First-principles data

HSE06@PBE predicts that the (100) face of Ca2BaAs2 [No. 36] (4.6-Å-thick slab) has an electron affinity of 2.19 eV.
PET-OMAD-S (machine-learned potential) gives SnHfS4 [No. 74] a bulk modulus of 43 GPa.
GFN1-xTB (tight binding) gives SnGeSi10 [No. 6] a volume of 22.8 Å³/atom.
r2SCAN meta-GGA predicts that the (110) face of thorite (thorium silicate) (5.0-Å-thick slab) has a mean distance to the nearest neighbour of 1.753 Å, a distance between the film's outermost nuclei of 4.324 Å and a shortest distance between two atoms of 1.621 Å.
DFT (PBE) gives Re2Nb3Sc [No. 44] a lattice constant a of 5.301 Å, a lattice constant b of 5.476 Å, a lattice constant c of 7.525 Å, a density of 10.58 g/cm³, a mean distance to the nearest neighbour of 2.803 Å and a mean distance from Nb to its 6 nearest neighbours of 2.831 Å.
DFT (PBE) gives the (100) face of ordered InP0.6As0.4 [No. 44] (6.4-Å-thick slab) an ionization energy of 5.09 eV.
DFT-LDA predicts that the (11-20) face of rhombohedral CuLaO3 (5.5-Å-thick slab) has a density of states within about 0.2 eV of the Fermi level of 0.567 states/eV per atom.
DFT-LDA predicts that the (100) face of ordered MgSn0.5Si0.5N2 [No. 82] (11.8-Å-thick slab) has an ionization energy of 5.64 eV.